First-principles data

| compound | system | method | remark | result |
|---|---|---|---|---|
| pristine Cu(111) | tricarbonyl(trimethylenemethane)ruthenium adsorbed on a full inhibitor layer of butyl(dimethylamino)dimethylsilane (bound by SiMe2(nBu)(NMe2) → SiC8H20N* + ½ H2; 1.3 per nm²), surface cell area 1.48 nm², p = 10 Pa | transition-state theory on rev-vdW-DF2//r2SCAN+rVV10 | not checked against measurements; with estimated vibrations | log10 of the equilibrium fractional coverage by the intact molecule at 250 °C, ignoring reactions -8.9 |
| amorphous RuO2 film on Ru(0001) bearing 3.8 OH/nm² (model of the native oxide on Ru) | HfCl4 adsorbed on a full inhibitor layer of pyridine (bound by pyridine → pyridine*; 1.9 per nm²), less one molecule per cell,, surface cell area 1.57 nm², p = 10 Pa | transition-state theory on r2SCAN+rVV10 | not checked against measurements; a better pose may have been missed; one patch of a glass that a learned potential made; with estimated vibrations | log10 of the equilibrium fractional coverage by the intact molecule at 250 °C, ignoring reactions 0.0 |
| OH-terminated amorphous Ta2O5 (4.7 OH nm⁻²) | reaction MoCl5 → MoCl4* + Cl* at a full inhibitor layer of (dimethylamino)trimethylsilane (bound by SiMe3(NMe2) + H* → SiC3H9* + C2H7N; 3.9 per nm²), less one molecule per cell,, surface cell area 1.27 nm², p = 10 Pa | transition-state theory on r2SCAN+rVV10 | not checked against measurements; a higher saddle may lie on the way; an unconfirmed saddle; one patch of a glass that a learned potential made; the slab has a lower form; with estimated vibrations | lg(A/s⁻¹) for the forward reaction of the adsorbed reactant, T = 400 °C 12.4 |
| clean TiN(100) surface | reaction Ru(EtCp)2 → C14H17Ru* + H* (by C-H scission, on the surface's metal atoms; Ru(EtCp)2 = bis(ethylcyclopentadienyl)ruthenium) at a full inhibitor layer of octylphosphonic acid (bound by OctPO3H2 → PC8H18O3* + ½ H2; 5.0 per nm²), less one molecule per cell,, surface cell area 1.78 nm², p = 10 Pa | transition-state theory on optB88-vdW//r2SCAN+rVV10 | not checked against measurements; a lower path may exist; from a constrained structure, not a true saddle; its electronic state is in doubt; with estimated vibrations | Arrhenius activation energy of the reaction from the adsorbed state at 250 °C 3.35 eV; log10[k(250 °C)/s⁻¹] for the adsorbed precursor state reacting -18.8 |
| amorphous WO3 slab with a surface OH density of 4.1 per nm², modeling the native oxide on tungsten | reaction [C2H3O2]* + MoCl5 → Cl* + [C2H3O2]MoCl4 at a full inhibitor layer of acetic acid (bound by AcOH + OH* → C2H3O2* + H2O; 3.4 per nm²), surface cell area 1.46 nm², p = 10 Pa | transition-state theory on rev-vdW-DF2//r2SCAN+rVV10 | not checked against measurements; from a constrained structure, not a true saddle; one patch of a glass that a learned potential made; with estimated vibrations | log10 of the net turnover frequency in s⁻¹ at 250 °C, neglecting competing reactions -11.2; log10 of the net turnover frequency in s⁻¹ at 400 °C, neglecting competing reactions -9.0; log10 of the net turnover frequency in s⁻¹ at 550 °C, neglecting competing reactions -7.6 |
| amorphous HfO2 with 6.7 OH per nm² | reaction O-H* + ZrCl4 → O-ZrCl3* + HCl at a full inhibitor layer of butanethiol (bound by BuSH + OH* → C4H9S* + H2O; 3.3 per nm²), less one molecule per cell,, 1.19 nm² cell | r2SCAN+rVV10 | not checked against measurements; an unconfirmed saddle; one patch of a glass that a learned potential made | apparent activation energy relative to the separated reactants -0.72 eV; ETS − EIS, with the adsorbed state as initial state (IS) 0.98 eV; shift of the transition-state energy by the inhibitor, inhibited less uninhibited surface, each at its best site 0.95 eV |
| amorphous Si3N4 with 4.3 NH2 and 4.3 NH per 100 Å² of surface | bis(1-dimethylamino-2-propoxo)copper adsorbed, simulation cell cross-section 2.33 nm² | r2SCAN+rVV10 | one patch of a glass that a learned potential made; the slab has a lower form | adsorption-induced change in cell dipole moment, positive with the positive end outward 0.05 e Å; zero-point energy correction to the adsorption energy 0.04 eV; harmonic-limit adsorption entropy at 250 °C, 1 bar -203 J/(mol K) |
| bare Ru(0001) | dicobalt hexacarbonyl tert-butylacetylene adsorbed on a full inhibitor layer of aniline (bound by aniline → C6H6N* + ½ H2; 1.9 per nm²), 1.57 nm² cell, gas at 10 Pa | transition-state theory on r2SCAN+rVV10 | not checked against measurements; with estimated vibrations | log10 of the equilibrium fractional coverage by the intact molecule at 250 °C, ignoring reactions -4.6 |
| pristine W(110) | reaction Hf(NMe2)4 → Hf(NMe2)3* + NMe2* (Hf(NMe2)4 = tetrakis(dimethylamido)hafnium) at a full inhibitor layer of (3-aminopropyl)triethoxysilane (bound by APTES → SiC7H18NO2* + C2H5O*; 1.3 per nm²), surface cell area 1.48 nm², p = 10 Pa | transition-state theory on r2SCAN+rVV10 | not checked against measurements; an unconfirmed saddle; the reference layer relaxed to a lower form; with estimated vibrations | lg(A/s⁻¹) for the forward reaction of the adsorbed reactant, T = 250 °C 8.2; log10[k(250 °C)/s⁻¹] for the adsorbed precursor state reacting -17.9 |
| hydroxylated monoclinic ZrO2(-111), with 4.5 bridging OH per nm² | reaction [C6H5N]H* + Zr(NMe2)4 → [C6H5N]Zr(NMe2)3* + HNMe2 (Zr(NMe2)4 = tetrakis(dimethylamido)zirconium) at a full inhibitor layer of aniline (bound by aniline + OH* → C6H6N* + H2O; 2.3 per nm²), less one molecule per cell,, 1.33 nm² cell, gas at 10 Pa | transition-state theory on r2SCAN+rVV10 | not checked against measurements; with estimated vibrations | log10 of the net turnover frequency in s⁻¹ at 150 °C, neglecting competing reactions -1.7; log10 of the net turnover frequency in s⁻¹ at 250 °C, neglecting competing reactions -0.2; log10 of the net turnover frequency in s⁻¹ at 350 °C, neglecting competing reactions -1.5 |
| Si0.5Ge0.5(100) with OH on each dimer's Si and H on its Ge, on alternate sides of the row | tetrakis(dimethylamido)hafnium adsorbed, simulation cell cross-section 1.22 nm² | ωB97M-V//r2SCAN+rVV10 | not checked against measurements; one random arrangement of the alloy | adsorption energy for molecular (undissociated) adsorption, negative if favourable -1.21 eV |
| a-Si2N2O with NH2, OH and NH surface densities of 1.7, 3.4 and 3.4 nm⁻² | reaction N-H* + Ru(dmbd)(CO)3 → N-Ru(CO)3(dmbd·H)* (Ru(dmbd)(CO)3 = tricarbonyl(2,3-dimethylbutadiene)ruthenium), simulation cell cross-section 1.18 nm² | r2SCAN+rVV10 | this method missed its lab check on barriers; a lower path may exist; its edge-sharing tetrahedra may be unusually reactive; one patch of a glass that a learned potential made; the slab has a lower form | ETS − EIS, with the adsorbed state as initial state (IS) 1.96 eV; apparent activation energy relative to the separated reactants 1.12 eV |
| Si(100)-(2×1), with one Cl on each dimer atom | (1-ethyl-1,4-cyclohexadiene)(ethylbenzene)ruthenium adsorbed, 1.18 nm² cell | r2SCAN+rVV10 | an electron probably moves on adsorption; crowded by its periodic images | adsorption-induced change in cell dipole moment, positive with the positive end outward 0.51 e Å; zero-point energy correction to the adsorption energy 0.02 eV; harmonic-limit adsorption entropy at 250 °C, 1 bar -194 J/(mol K) |
| OH-terminated wurtzite ZnO(0001) with a bridging hydroxyl density of 5.6 nm⁻² | bis(ethylcyclopentadienyl)ruthenium adsorbed on a full inhibitor layer of butanethiol (bound by BuSH + OH* → C4H9S* + H2O; 5.5 per nm²), simulation cell cross-section 1.44 nm² | r2SCAN+rVV10 | the polar slab has an unscreened field | interatomic distance of the closest molecule–inhibitor hydrogen–hydrogen pair 2.11 Å; Δz of the precursor's Ru from the undisturbed layer's top heavy atom, positive above it 4.2 Å; net QTAIM (Bader) charge of the adsorbed species 0.00 e |
| OH-terminated amorphous SiO2 (4.1 OH nm⁻²) | reaction O-H* + HfCl4 → O-HfCl3* + HCl at a full inhibitor layer of phenylphosphonic acid (bound by PhPO3H2 + OH* → PC6H6O3* + H2O; 3.4 per nm²), less one molecule per cell,, surface cell area 1.45 nm², p = 10 Pa | transition-state theory on rev-vdW-DF2//r2SCAN+rVV10 | not checked against measurements; one patch of a glass that a learned potential made; the slab has a lower form; with estimated vibrations | log10 of the net turnover frequency in s⁻¹ at 150 °C, neglecting competing reactions -6.3; log10 of the net turnover frequency in s⁻¹ at 250 °C, neglecting competing reactions -2.6; log10 of the net turnover frequency in s⁻¹ at 350 °C, neglecting competing reactions -0.7 |
| amorphous MoO3 with 4.1 × 10¹⁴ OH/cm² (model of Mo native oxide) | bis(cyclopentadienyl)ruthenium adsorbed, surface cell area 1.46 nm², p = 10 Pa | transition-state theory on r2SCAN+rVV10 | not checked against measurements; a structure isn't fully relaxed; an electron probably moves on adsorption; one patch of a glass that a learned potential made; the adsorbed molecule is an ion | log10 of the equilibrium fractional coverage by the intact molecule at 250 °C, ignoring reactions -2.2 |